DFT results

Formula & Method & Remark & Excess energy of F on a substitutional site over the most favorable F configuration there [eV] & Energy difference between interstitial F and the most stable state of F there [eV] \\
\hline
F diffusion along the Σ11 (332)[1-10] symmetric tilt grain boundary in bcc Mo & PBEsol & the same calculation in r2SCAN missed its lab check & 0.96 & 0.00 \\